When F6FeLa(001) surface (space group Fm-3m) (8.5 Å film) is calculated with HSE06, the highest spin magnetic moment among all atomic sites is 4.126 μ_B.